DFT results

| compound | symmetry | case | theory | remark | result |
|---|---|---|---|---|---|
| OH-terminated amorphous HfO2 (6.7 OH nm⁻²) | - | reaction O-[C4H12NSi]* + HfCp(NMe2)3 → O-Hf(C5H5)(NMe2)2* + [C4H12NSi]NMe2 (HfCp(NMe2)3 = (cyclopentadienyl)tris(dimethylamido)hafnium) at a full inhibitor layer of bis(dimethylamino)dimethylsilane (bound by SiMe2(NMe2)2 + H* → SiC4H12N* + C2H7N; 1.7 per nm²), less one molecule per cell,, 1.19 nm² surface unit cell | ωB97M-V//r2SCAN+rVV10 | not checked against measurements; from a constrained structure, not a true saddle; one patch of a glass that a learned potential made | apparent activation energy relative to the separated reactants 0.42 eV; surface reaction barrier starting from the adsorbed state 2.01 eV |
| diamond cubic Si | Fd-3m | interstitial Ru, in its lowest form at each charge | DFT-HSE06 | the spin is unsure | (+1/0) charge transition level above the VBM at -1.5% hydrostatic volume change 0.118 eV; (+1/0) charge transition level above the VBM at +1.5% hydrostatic volume change 0.115 eV; ε(+1/0) − E_VBM at -2% (001) biaxial strain, lowest-energy orientation 0.107 eV; ε(+1/0) − E_VBM at +2% (001) biaxial strain, lowest-energy orientation 0.006 eV; Fermi level above E_V at which the stable charge state changes between +1 and 0, for the lowest-energy defect orientation at -1% strain under uniaxial stress along [110] 0.064 eV; Fermi level above E_V at which the stable charge state changes between +1 and 0, for the lowest-energy defect orientation at +1% strain under uniaxial stress along [110] 0.090 eV |
| SiH2(NEt2)2 adsorbed on bare Ru(0001) | - | undissociated, 0.63 molecules/nm² | r2SCAN+rVV10 | this method missed its lab check; at best metastable, as a reacted form is lower in r2SCAN+rVV10 | adsorption energy, negative when adsorption is favourable -1.58 eV |
| w-GaN:Er with Er at 33.3% of cation sites | - | relaxed lattice parameters and positions (zero stress), one Ga32Er16N48 SQS, no configurational averaging | DFT-r2SCAN | not checked against measurements | a 3.390 angstrom; unit-cell dimension along the c axis 5.306 angstrom |